DFT results

beta-LiAg [Pm$\bar{3}$m, cubic] was studied in DFT-r2SCAN, where its stiffness matrix element C$_{11}$ equals 50.4 GPa, its stiffness matrix element C$_{12}$ equals 44.7 GPa and its stiffness matrix element C$_{44}$ equals 31.4 GPa.